Within HSEsol, a nanosheet of Sn₄Te₃Se is found to have an ionization energy of 4.6 eV.
Mg₂CdPb (space group F4̄3m) (in the unit cell of Li₂CdPb) was studied in revPBE (remark: doubtful), where its mean Fermi velocity equals 8.994 10⁵ m/s.
Ti2RuAl3 (space group I-4m2) (+2.4% biaxial strain in the (001) plane) was studied in DFT-PBEsol, where its lattice constant a equals 4.121 Å, its lattice constant c equals 22.07 Å, its density equals 4.923 g/cm³, its mean distance to the nearest neighbour equals 2.665 Å, its shortest distance from Al to its first shell of neighbours equals 2.566 Å and its longest distance from Al to its first shell of neighbours equals 2.924 Å.
Within r2SCAN+D3(BJ)-ATM, Ta2Mo2O11 (space group R-3m) (at 2 GPa) is found to have a theoretical smallest direct gap of 3.164 eV.
PbSiAs₂ (space group P3m1) was studied in PBE+D3(BJ), where its volume equals 28 Å³/atom.
Within vdW-DF-C09, a nanosheet of VWMoS₆ (in the unit cell of NbWMoS₆) is found to have a theoretical band gap of 0.0 eV.
CuAlSSe (space group R3m) was studied in PET-MAD-S 1.6 (machine-learned potential), where its shear modulus (Hill average) equals 28.62 GPa, its Young's modulus (Hill average) equals 74.13 GPa, its elastic constant C11 equals 131.0 GPa, its elastic constant C12 equals 58.40 GPa, its elastic constant C13 equals 23.99 GPa and its elastic constant C33 equals 89.23 GPa.
Co₃PdMn₃ (space group R3) was studied in PET-OMat-S (machine-learned potential) (remark: without LO-TO splitting), where its highest zone-center phonon frequency equals 241 cm-1.
Within DFT-PBEsol, Nb₂W₂Mo₃ (space group R3m) (at a pressure of 5 GPa) is found to have a change in volume of -2.018 %.
Within GFN1-xTB (tight binding), Cu₄ClI₃ (space group Cm) (at a pressure of 0.5 GPa) is found to have a volume of 27 Å³/atom.
B2 rhodium aluminide (space group Pm3̄m) was studied in DFT-PBE, where its volume equals 14 Å³/atom.
Within DFT-r2SCAN, Al₂PAs (space group P3m1) ((0001) biaxial strain, ε = -0.75%) is found to have an energy relative to the unstrained cell of 1.443 meV/atom and a mean in-plane stress, positive in tension of -1.436 GPa.
CdHgI4 (space group P-4m2) (-2.25% biaxial strain in the (001) plane, other dimensions held) was studied in PBE+D3, where its energy relative to the unstrained cell equals 4.914 meV/atom and its mean in-plane stress, positive in tension equals -0.906 GPa.
Within optB88-vdW, V2TaNbSe8 (space group C2/m) is found to have a volume of 21 Å³/atom.
Within PBE+U, SrNi₂Mn₂O₈ (space group R3̄) is found to have a formation energy of -1.7 eV/atom.
Within MACE-MPA-0 (machine-learned potential), Mo10Ge3Si3 (space group Fmm2) (-2.4% uniaxial strain along [100]) is found to have a volume of 14 Å³/atom.